We ran r2SCAN on HSE06 geometries on N on O's site next to N on O's site in InGaZnO4 (P2/m) (Ga and Zn ordered in rows, charge -1, spin 1/2, on the O site with 2 Ga and 2 Zn at a mean 2.03 Å and the O site with 2 Ga and 2 Zn at a mean 2.03 Å, about C1 symmetry, nucleus: N with 2 Ga at 1.91 to 1.94 Å and 1 Zn at 1.98 Å, part of the defect and with the most spin) (remark: in a test radical the isotropic part was over 25% off the all-electron value) and found that its a_iso(¹⁴N) is 57.5 MHz and its dipolar hyperfine coupling T of ¹⁴N (A∥ = A_iso + 2T) is 38.0 MHz.

When Li on Ga's site next to a vacancy of N in wurtzite GaN (P63mc) (charge 0, spin 1/2, about Cs symmetry, nucleus: N with 4 Ga at 1.91 to 1.98 Å, 1.91 Å from the atom with the most spin, mean of 2 alike) is calculated with PBEsol on HSE06 geometries (remark: this charge is never the stable one), the a_iso(¹⁴N) is 6.98 MHz, the dipolar hyperfine coupling T of ¹⁴N (A∥ = A_iso + 2T) is 1.97 MHz, the ¹⁴N nuclear quadrupole coupling constant is 0.52 MHz and the net spin within the atom's Voronoi cell is 0.041 electrons.

We ran PBEsol on HSE06 geometries on the vacancy–Be complex (V_{N}–Be_{B}) in h-BN (at the measured lattice, charge -1, spin 1/2, about C2v symmetry, nucleus: N with 3 B at 1.46 to 1.52 Å, 1.52 Å from the atom with the most spin, mean of 2 alike) and found that its a_iso(¹⁴N) is -2.54 MHz, its dipolar hyperfine coupling T of ¹⁴N (A∥ = A_iso + 2T) is 0.61 MHz, its ¹⁴N nuclear quadrupole coupling constant is 0.92 MHz and its net spin within the atom's Voronoi cell is 0.012 electrons.

We ran PBEsol on HSE06 geometries on an Ir-on-Si substitution (Ir_{Si}) in β-Si₃N₄ (charge 0, spin 1/2, about Cs symmetry, nucleus: N with 2 Si at 1.71 Å and 1 Ir at 1.86 Å, 1.86 Å from the atom with the most spin) and found that its a_iso(¹⁴N) is 9.74 MHz, its dipolar hyperfine coupling T of ¹⁴N (A∥ = A_iso + 2T) is 4.51 MHz, its ¹⁴N nuclear quadrupole coupling constant is 0.61 MHz and its net spin within the atom's Voronoi cell is 0.080 electrons.

We ran DD-PBE0 on HSE06 geometries on the vacancy–Hf complex (V_{N}–Hf_{Al}) in AlN (charge +1, spin 1/2, about Cs symmetry, nucleus: N with 4 Al at 1.87 to 1.90 Å, 3.61 Å from the atom with the most spin, mean of 2 alike) and found that its a_iso(¹⁴N) is 17.0 MHz, its dipolar hyperfine coupling T of ¹⁴N (A∥ = A_iso + 2T) is 2.87 MHz, its ¹⁴N nuclear quadrupole coupling constant is -0.14 MHz and its net spin within the atom's Voronoi cell is 0.060 electrons.

When the H–N complex (Hᵢ–N_{O}) in cubic Y₂O₃ (Ia-3, No. 206) (charge +1, spin 1/2, about C1 symmetry, nucleus: N with 1 H at 1.04 Å and 4 Y at 2.40 to 2.60 Å, part of the defect and with the most spin) is calculated with r2SCAN on HSE06 geometries (remark: this charge is never the stable one; in a test radical the isotropic part was over 25% off the all-electron value), the a_iso(¹⁴N) is 40.7 MHz and the dipolar hyperfine coupling T of ¹⁴N (A∥ = A_iso + 2T) is 35.3 MHz.